Calculated properties

compound; symmetry; method; remark; largest atomic moment [μB]; magnetisation [T]; size of the spin polarisation at Fermi level [%]; lead of parallel spins over the best other order [meV per magnetic atom]
Sc4NiIr3; I4/mmm, No. 139; r²SCAN; the magnetic order is undecided; 0.24; 0.00; 0.00; -2